Simulation summary

With DFT-r2SCAN, we obtain for La3Rh3Si2 (#62) a bulk modulus of 72 GPa.
With DFT-PBEsol, we obtain for a (210)-oriented surface of perovskite lanthanum rhodium oxide a surface energy of 1.52 J/m².
With r2SCAN+rVV10, we obtain for La3NTe3 (C2/m) a volume of 31.5 Å³ per atom.
Calculations on SrMnTeO6 (P312) with DFT-HSE06 yield a theoretical band gap of 4.31 eV.
When Cs2ZrO3 (Cmcm) is measured, the density is 5.2 g/cm³ (orthorhombic, theoretical (X-ray) density). Calculations on cesium metazirconate (Cs2ZrO3) (#63) with DFT-HSE06 yield a theoretical least direct gap of 5.42 eV, a density of 5.13 g/cm³ and an energy above competing phases of -57 meV/atom.
With DFT-r2SCAN, we obtain for LiIn7Ge7O24(SO4) (#1) (ISPIN = 1) a formation energy of -1.79 eV per atom.
Calculations on a (101)-oriented surface of Fe2Co (#139) with DFT-r2SCAN yield a work function of 3.99 eV.
Calculations on Cu4Al5Si4O18 (#6) with r2SCAN+U+rVV10 (remark: the magnetic order is undecided) yield a magnetic moment of 0.03 μB per atom.
With r2SCAN+rVV10, we obtain for the (111) surface of OsTeS (P213) (remark: may be polar) a surface energy of 1.64 J/m².
Calculations on a (121)-oriented surface of orthorhombic TmAlO3 with DFT-r2SCAN yield a surface energy of 1.77 J/m².
Calculations on CuInMo3O8 (#186) with DFT-r2SCAN yield a formation energy of -1.85 eV per atom.
With DFT-r2SCAN, we obtain for BaGdB4C4 (P4/mbm) a magnetic moment of 0.00 μB per atom.